DFT results

- orthorhombic Zr2NbN3 (Immm, #71): PET-OMat-S (machine-learned potential) E_form -1.5 eV per atom